Calculated properties

r2SCAN+rVV10//rev-vdW-DF2 run on adsorbed Al(CH₃)₂Cl on iPr-amd-precovered (1.2 nm⁻²) Al/Ni-terminated NiAl(110), 1.64 nm² cell, iPr-amd: N,N'-diisopropylacetamidinate (remark: the same calculation in rev-vdW-DF2 missed its lab check on clean surfaces; the clean surface's cell may differ in width) finished: coverage-induced change in adsorption energy from the clean surface (positive if weaker) = 0.10 eV
r2SCAN+rVV10//rev-vdW-DF2 run on SiH₃N(CH₃)₂_ad on the Si termination of tetragonal WSi₂(112) already bearing Br adatoms at an areal density of 6.4 nm⁻², 1.24 nm² cell (remark: the same calculation in rev-vdW-DF2 missed its lab check on clean surfaces; the surface itself rearranges; the layer has a lower arrangement that the search missed; it binds differently on the clean surface) finished: coverage-induced change in adsorption energy from the clean surface (positive if weaker) = 0.96 eV